Calculated properties

| crystal | symmetry | case | theory | remark | result | expt. |
|---|---|---|---|---|---|---|
| Ti2NiPd | P4mm | - | GGA-PBEsol | - | DOS near E_F (about ±0.2 eV) 1.131 states/eV per atom; Fermi-surface average of v_F 2.205 10⁵ m/s; Hill shear modulus 50.12 GPa; Young's modulus (Voigt–Reuss–Hill average) 136.1 GPa; second-order elastic constant C11 180.8 GPa; second-order elastic constant C12 154.0 GPa | - |
| Ru2CoAl4 | R-3m | - | GGA-PBEsol | - | volume per atom 14.0 A^3/atom | - |
| Mg4CdZnO6 | P-3m1 | [0001] axis strained uniaxially by -1.6% | HSE | - | theoretical band-gap energy 3.99 eV | - |
| Mg2NiPd3Al2 | I4mm | - | WC | - | DOS near E_F (about ±0.4 eV) 0.403 states/eV per atom | - |
| SiO2 | Cc | - | DD-RSH-CAM | - | theoretical band-gap energy 11.07 eV | SiO2 (quartz, P3121): band gap 9.3 eV (single crystal, 298 K, indirect) |
| InP2O4Br | P4/mmm | - | LDA | doubtful: it includes the strain energy of another functional's geometry | E_form -1.27 eV per atom | - |
| MgSnP2 | I-42d | - | LDA | - | E_form -0.30 eV per atom | - |
| Ba2HgGe | Fm-3m | - | PET-OMAD-S (machine-learned potential) | - | v_L (polycrystal) 2.826 km/s; aggregate shear-wave velocity V_S 1.630 km/s; Debye temperature Θ_D from the average sound velocity 168.4 K | - |
| W2PbP | Cmm2 | - | r²SCAN | - | volume per atom 17.6 A^3/atom | - |
| HfZrMg10 | C2/m | - | HSE | - | DOS near E_F (about ±0.4 eV) 0.500 states/eV per atom; maximum zone-centre vibrational frequency of the computational cell 274.0 cm^-1; E_mix (ref. HfMg5 and ZrMg5, both Cmmm) 0.239 meV per atom | - |
| Ag4CuAu3As4 | I-42m | - | MACE-MPA-0 (machine-learned potential) | - | E_form 0.12 eV per atom | - |
| GaAl2BN4 | I-4 | -3% biaxial strain in the (001) plane, other dimensions held | HSE06+BSE | - | refractive index at 589 nm including excitonic effects 2.256 | - |